| Formula | Case | Method | Remark | Reverse barrier (from the adsorbed products) [eV] |
|---|---|---|---|---|
| α-cristobalite SiO₂(101) surface with 4.9 single silanols/nm² | etch step (*NH)Si(CH3)3 + HCl(g) → *NH2 + SiCl(CH3)3(g) (HCl breaking the last Si-N back bond), 1.63 nm² cell | HSE06-D3(BJ)//r²SCAN+rVV10 | r2SCAN+rVV10 missed its lab check on barriers; a higher saddle may lie on the way; the saddle covers only a later part of the step; the saddle covers only part of the step | 0.96 |